| Compound | Case | Functional | Remark | Result |
|---|---|---|---|---|
| splitting of GaF2(H2O)-OGa(OH)2(H2O) (Ga2O3 model cluster) at the Ga–O bond by H2O2 (its O–O bond remaining unbroken) under aqueous conditions | 3 additional explicit water molecules, 1 M etchant, pathway in which the metal first binds the incoming group | LC-ωPBE-D3(BJ)/SMD//B3LYP-D4 | this method missed its lab check; the change with temperature is unreliable; the metal has fewer neighbors than in many solids, so may react far more easily than its film; the metal may hold too few waters; ωB97M-V's barriers on metals are below measured ones; forms with a further bridge, which can be much lower, were left out | log10 of the Eyring rate per bond in s⁻¹ (80 °C, 1 mol/L of etchant) 4.9 |
| cleavage of the Si-N bond in SiF3-N(SiH3)2 (a Si3N4 model cluster) by aqueous F⁻ | with 3 extra explicit water molecules and 1 M etchant, via an associative route | ωB97M-V/C-PCM//B3LYP-D4 | this method missed its lab check; the change with temperature is unreliable; ωB97M-V's Si-N barriers are far below those from measured etch rates | log10 of the Eyring rate per bond in s⁻¹ (80 °C, 1 mol/L of etchant) 3.5 |
| aqueous cleavage of the Si-C bond of Si(OH)3-CH2OH (a cluster model of a low-k film, as made or after a plasma) by OH⁻ | with 3 extra explicit water molecules and 1 M etchant, via an associative route | PBE0-D3(BJ)/SMD//B3LYP-D4 | this method missed its lab check; the change with temperature is unreliable | log10 of the Eyring rate per bond in s⁻¹ (80 °C, 1 mol/L of etchant) -5.0 |
| the aqueous cleavage of the Sn-O bond of Sn(OH)3-OSn(OH)3 (a cluster model of SnO2) by H2O2 (keeping its O-O bond) | 3 further explicit waters, etchant at 1 mol/L, a path on which the metal first binds the new group | PBE0-D3(BJ)/SMD//B3LYP-D4 | this method missed its lab check; the change with temperature is unreliable; the metal has fewer neighbors than in many solids, so may react far more easily than its film; the metal may hold too few waters; ωB97M-V's barriers on metals are below measured ones; forms with a further bridge, which can be much lower, were left out | log10 of the Eyring rate per bond in s⁻¹ (80 °C, 1 mol/L of etchant) 6.0 |
| aqueous oxidation of the Si-Si bond of Si(GeH3)2(OH)-SiH3 (a cluster model of SiGe) by HO2⁻ | reactants plus 3 explicit H2O, etchant conc. 1 M, multistep oxidative route | ωB97M-V/C-PCM//B3LYP-D4 | this method missed its lab check; the change with temperature is unreliable | log10 of the Eyring rate per bond in s⁻¹ (80 °C, 1 mol/L of etchant) 6.9 |
| reaction in water in which HO2⁻ retains its O–O bond while cleaving the Zr–O bond of a Zr(OH)3-OZr(OH)3 cluster used to model ZrO2 | 3 additional explicit water molecules, 1 M etchant, pathway in which the metal first binds the incoming group | LC-ωPBE-D3(BJ)/SMD//B3LYP-D4 | this method missed its lab check; the change with temperature is unreliable; the metal has fewer neighbors than in many solids, so may react far more easily than its film; the metal may hold too few waters; ωB97M-V's barriers on metals are below measured ones; forms with a further bridge, which can be much lower, were left out | log10 of the Eyring rate per bond in s⁻¹ (80 °C, 1 mol/L of etchant) 5.0 |
| Si-N bond scission by aqueous HCl in Si(OH)3-NH2 (a model cluster for Si3N4) | extra explicit H2O: 3, etchant: 1 mol/L, preassociated, mechanism: associative | DLPNO-CCSD(T)/CBS//B3LYP-D4 plus ωB97M-V/SMD solvation | this method missed its lab check; the change with temperature is unreliable; ωB97M-V's Si-N barriers are far below those from measured etch rates | log10 of the Eyring rate per bond in s⁻¹ (80 °C, 1 mol/L of preassociated etchant) 6.5 |
| Ge-Ge bond-breaking step in germanium etching by aqueous F⁻ (cluster model Ge(GeH3)3-GeH3) | microsolvated by 3 additional H2O, c(etchant) = 1 mol/L, direct path without an adduct | LC-ωPBE-D3(BJ)/SMD//B3LYP-D4 | this method missed its lab check; the change with temperature is unreliable; ωB97M-V's barriers for Ge and SiGe are far above those from measured etch rates | log10 of the Eyring rate per bond in s⁻¹ (80 °C, 1 mol/L of etchant) -16.1 |
| aqueous cleavage of the Si-O bond of Si(OH)3-OAl(OH)3⁻ (a cluster model of a silicate of Al) by F⁻ | with 3 extra explicit water molecules and 1 M etchant, via an associative route | LC-ωPBE-D3(BJ)/SMD//B3LYP-D4 | this method missed its lab check; the change with temperature is unreliable; continuum solvation is poor at so high a charge; the metal has fewer neighbors than in many solids, so may react far more easily than its film; the metal may hold too few waters; forms with a further bridge, which can be much lower, were left out | log10 of the Eyring rate per bond in s⁻¹ (80 °C, 1 mol/L of etchant) -5.3 |
| the aqueous cleavage of the Zn-O bond of Zn(OH)(H2O)2-OZn(OH)(H2O)2 (a cluster model of an oxide of In, Ga, Zn or Sn, such as IGZO or ITO) by NH3 | 3 further explicit waters, etchant at 1 mol/L, a path on which the metal first binds the new group | PBE0-D3(BJ)/SMD//B3LYP-D4 | this method missed its lab check; the change with temperature is unreliable; the metal has fewer neighbors than in many solids, so may react far more easily than its film; the metal may hold too few waters; ωB97M-V's barriers on metals are below measured ones; forms with a further bridge, which can be much lower, were left out | log10 of the Eyring rate per bond in s⁻¹ (80 °C, 1 mol/L of etchant) 7.1 |
| aqueous-phase scission of the Si-C linkage by NH2O⁻ in the Si(OSiH3)3-CH3 cluster representing an organosilicate low-κ dielectric | with 3 extra explicit water molecules and 1 M etchant, via an associative route | PBE0-D3(BJ)/SMD//B3LYP-D4 | this method missed its lab check; the change with temperature is unreliable; B3LYP-D4 and ωB97M-V disagree, so the saddle may be misplaced | log10 of the Eyring rate per bond in s⁻¹ (80 °C, 1 mol/L of etchant) -8.3 |
| cleavage of the Ga–Sb bond by H3PO4 in water for the GaCl2(H2O)-SbH2 cluster model of GaSb | microsolvated by 3 additional H2O, c(etchant) = 1 mol/L, direct path without an adduct | r2SCAN-D4/SMD//B3LYP-D4 | this method missed its lab check; the change with temperature is unreliable; a lower path may exist; the metal has fewer neighbors than in many solids, so may react far more easily than its film; the metal may hold too few waters; ωB97M-V's barriers on metals are below measured ones | log10 of the Eyring rate per bond in s⁻¹ (80 °C, 1 mol/L of etchant) -4.4; log10 of the Eyring rate per bond in s⁻¹ (160 °C, 1 mol/L of etchant) -1.7 |
| aqueous reaction of HF with Si(OH)3-OB(OH)2 (a model cluster for borosilicate glass) that breaks the Si–O bond | with 3 extra explicit water molecules and 1 M etchant, via an associative route | PBE0-D3(BJ)/SMD//B3LYP-D4 | this method missed its lab check; the change with temperature is unreliable | log10 of the Eyring rate per bond in s⁻¹ (80 °C, 1 mol/L of etchant) 2.1 |
| Si-O cleavage by aqueous HF/CH3COOH in a Si(OSiH3)F2-OSiH3 cluster representing SiO2 | extra explicit H2O: 3, etchant: 1 mol/L, preassociated, mechanism: associative | PBE0-D3(BJ)/SMD//B3LYP-D4 | this method missed its lab check; the change with temperature is unreliable | log10 of the Eyring rate per bond in s⁻¹ (80 °C, 1 mol/L of preassociated etchant) 4.7 |
| aqueous cleavage of the Si-O bond of Si(OH)3-OCH3 (a cluster model of deposited SiO2) by water | 3 additional explicit water molecules, pure water, associative mechanism | r2SCAN-D4/SMD//B3LYP-D4 | this method missed its lab check; the change with temperature is unreliable | log10 of the Eyring rate per bond in s⁻¹ (80 °C, in pure water) 0.3; log10 of the Eyring rate per bond in s⁻¹ (160 °C, in pure water) 0.9 |
| the aqueous cleavage of the Si-N bond of Si(OSiH3)3-NHSiH3 (a cluster model of silicon oxynitride) by F⁻ | 3 further explicit waters, etchant at 1 mol/L, associative path | LC-ωPBE-D3(BJ)/SMD//B3LYP-D4 | this method missed its lab check; the change with temperature is unreliable; ωB97M-V's Si-N barriers are far below those from measured etch rates | log10 of the Eyring rate per bond in s⁻¹ (80 °C, 1 mol/L of etchant) -1.2 |
| aqueous cleavage of the Si-H bond of Si(SiH3)3-H (a cluster model of silicon) by HO2⁻ (keeping its O-O bond) | with 3 extra explicit water molecules and 1 M etchant, via an associative route | r2SCAN-D4/SMD//B3LYP-D4 | this method missed its lab check; the change with temperature is unreliable | log10 of the Eyring rate per bond in s⁻¹ (80 °C, 1 mol/L of etchant) 2.2 |
| aqueous cleavage of the In-O bond of In(OH)2(H2O)-OGa(OH)2(H2O) (a cluster model of an oxide of In, Ga, Zn or Sn, such as IGZO or ITO) by HF with H3O⁺ | 1 M pre-complexed etchant, +3 explicit H2O, new metal-ligand bond forms first | r2SCAN-D4/SMD//B3LYP-D4 | this method missed its lab check; the change with temperature is unreliable; the metal has fewer neighbors than in many solids, so may react far more easily than its film; the metal may hold too few waters; ωB97M-V's barriers on metals are below measured ones; forms with a further bridge, which can be much lower, were left out | log10 of the Eyring rate per bond in s⁻¹ (80 °C, 1 mol/L of preassociated etchant) 5.3 |
| the aqueous cleavage of the Sn-O bond of Sn(OH)3-OSn(OH)3 (a cluster model of SnO2) by F⁻ | 3 further explicit waters, etchant at 1 mol/L, a path on which the metal first binds the new group | LC-ωPBE-D3(BJ)/SMD//B3LYP-D4 | this method missed its lab check; the change with temperature is unreliable; another path, with a much lower barrier, may be taken instead; the metal has fewer neighbors than in many solids, so may react far more easily than its film; the metal may hold too few waters; ωB97M-V's barriers on metals are below measured ones; forms with a further bridge, which can be much lower, were left out | log10 of the Eyring rate per bond in s⁻¹ (80 °C, 1 mol/L of etchant) 7.0 |
| cleavage of the Ge–O bond by HCl in water for the Ge(OH)3-OGe(OH)3 cluster model of GeO2 | extra explicit H2O: 3, etchant: 1 mol/L, preassociated, mechanism: associative | PBE0-D3(BJ)/SMD//B3LYP-D4 | this method missed its lab check; the change with temperature is unreliable | log10 of the Eyring rate per bond in s⁻¹ (80 °C, 1 mol/L of preassociated etchant) 7.3 |
| the aqueous cleavage of the Si-O bond of Si(OH)3-OB(OH)3⁻ (a cluster model of borosilicate glass) by F⁻ | 3 further explicit waters, etchant at 1 mol/L, associative path | r2SCAN-D4/SMD//B3LYP-D4 | this method missed its lab check; the change with temperature is unreliable; continuum solvation is poor at so high a charge | log10 of the Eyring rate per bond in s⁻¹ (80 °C, 1 mol/L of etchant) 0.7 |
| aqueous cleavage of the Si-Ge bond of Si(OSiH3)(GeH3)2-GeH3 (a cluster model of SiGe under its native oxide) by water | neat H₂O, direct path not via an adduct, 3 added explicit H₂O | LC-ωPBE-D3(BJ)/SMD//B3LYP-D4 | this method missed its lab check; the change with temperature is unreliable; ωB97M-V's barriers for Ge and SiGe are far above those from measured etch rates | log10 of the Eyring rate per bond in s⁻¹ (80 °C, in pure water) -2.4; log10 of the Eyring rate per bond in s⁻¹ (160 °C, in pure water) -1.0 |
| aqueous cleavage of the Ge-H bond of GeH(GeH3)2-H (a cluster model of germanium) by acid hydrolysis with H3O⁺ | microsolvated by 3 additional H2O, c(etchant) = 1 mol/L, direct path without an adduct | ωB97M-V/C-PCM//B3LYP-D4 | this method missed its lab check; the change with temperature is unreliable; ωB97M-V's barriers for Ge and SiGe are far above those from measured etch rates | log10 of the Eyring rate per bond in s⁻¹ (80 °C, 1 mol/L of etchant) -10.5; log10 of the Eyring rate per bond in s⁻¹ (160 °C, 1 mol/L of etchant) -7.8 |
| Si-Si oxidation in Si(SiH3)F2-SiH3 (Si cluster model) by aqueous H2O2 + NH3 | nonconcerted oxidation, 3 additional explicit H₂O, 1 M preformed etchant complex | ωB97M-V/C-PCM//B3LYP-D4 | this method missed its lab check; the change with temperature is unreliable | log10 of the Eyring rate per bond in s⁻¹ (80 °C, 1 mol/L of preassociated etchant) 7.1 |